Calculated properties

LaPtGa [P6̄2m, #189]; PET-MAD-S 1.6 (machine-learned potential); mean atomic volume: 22.0 Å^3/atom
NiCu2 [Immm], (010) surface, 5.4 Å film; GGA-PBEsol; work function φ: 4.74 eV